Computed values

Formula; Space group; Functional; Heat of formation [eV/atom]
BiSbGeO5; Cm, No. 8; PBEsol; -1.46